Calculated properties

r2SCAN+rVV10 gives monoclinic As2Te3(001) covered by B1 KI(110) a work of separation of 0.226 J/m^2, a shortest film–substrate distance of 3.31 Å and a potential step due to the interface dipole of -0.676 eV. r2SCAN+rVV10 gives tetragonal LuPO4(110) covered by face-centered cubic Ag(100) (remark: this method failed a lab check: work of separation) a work of separation of 0.558 J/m^2. r2SCAN+rVV10 predicts that hexagonal Sr3GaN3(0001) covered by hexagonal BN(0001) has a work of separation of 0.368 J/m^2, a shortest film–substrate distance of 3.29 Å and a potential step due to the interface dipole of -0.407 eV. r2SCAN+rVV10 predicts that tetragonal AlGaAs2(100) [zincblende (110)] covered by cubic NaCl(100), fit 2 has a work of separation of 0.374 J/m^2, a shortest film–substrate distance of 2.41 Å and a potential step due to the interface dipole of -1.66 eV.